Task: estimate the r2SCAN-L result for Ag5Ca (F-43m, #216).
Answer: volume 20.3 Å³ per atom

Q: What does DFT (PBEsol) give for YScInN3 (P3m1)?
A: The elastic constant C33 is 344.1 GPa, the elastic constant C44 is 88.19 GPa, the Poisson's ratio (Hill average) is 0.261, the longitudinal speed of sound in a polycrystal is 7.144 km/s, the transverse speed of sound in a polycrystal is 4.061 km/s and the elastic Debye temperature is 577.2 K.

Task: estimate the r2SCAN+SOC result for Sr2RuGa (R3m) (remark: doubtful).
Answer: mean Fermi velocity 3.424 10⁵ m/s

Task: estimate the PET-OMat-S (machine-learned potential) result for SnNiAgSc (F-43m, #216).
Answer: formation energy -0.37 eV per atom

Q: What does PBEsol+SOC give for Nb6InBi (Pm-3)?
A: The density of states within about 0.2 eV of the Fermi level is 1.319 states/eV per atom.

Task: estimate the HSE06 hybrid DFT result for Sc2Te2S (C2/c, #15).
Answer: volume 26.4 Å³ per atom

Q: What does r2SCAN meta-GGA give for Ru2ScGeP (I4mm, #107)?
A: The density of states within about 0.2 eV of the Fermi level is 0.333 states/eV per atom.

Q: What does PET-OMAD-S (machine-learned potential) give for AlPSe4 (I-4, #82) (remark: without LO-TO splitting)?
A: The highest zone-center phonon is 419 cm⁻¹.

Task: estimate the r2SCAN+rVV10 result for Sn4S5O (Cm, #8).
Answer: volume 24.1 Å³ per atom

Q: What does DFT (PBEsol) give for ScAlTa2O8 (P2/m)?
A: The static dielectric constant is 60.6.

Task: estimate the DFT-LDA result for D019 Rh3Mo (P63/mmc, #194).
Answer: density of states within about 0.4 eV of the Fermi level 0.783 states/eV per atom

Task: estimate the r2SCAN meta-GGA result for Ni4NbWAl6 (C2/m) (on the lattice of Ti4NbWAl6) (remark: doubtful: the average over energy may be far from the value at the Fermi level itself, and can even change the other way).
Answer: density of states within about 0.4 eV of the Fermi level 0.611 states/eV per atom